Computed values

rev-vdW-DF2 predicts that a bilayer of PtSSe (Se-Pt-S from the bottom) on H-MoTe2 in AbA CbA stacking (anion positions in capital letters, lowest plane first, strained to remove the lattice mismatch) (remark: not checked against measurements; sensitive to the choice of valence shells) has an E − E(AbA BaC) of 21.48 meV per unit cell and a van der Waals gap (distance between facing atomic planes) of 3.277 Å.